With rev-vdW-DF2, we obtain for the band of the O-H stretch of hydrogen-bonded OH bonded to Si (the higher in wavenumber of 2 such; one mode per cell) at the reacting site after the step O-H* + Si(nPr)(OMe)3 → O-Si(OMe)3* + C3H8 on amorphous SiO2 with 4.1 OH per nm² (1.5 nm² cell) (remark: such values missed their lab check in r2SCAN+rVV10; one small patch, and a learned potential made the glass; the product may have lower forms) an ω_harm of 3324 1/cm.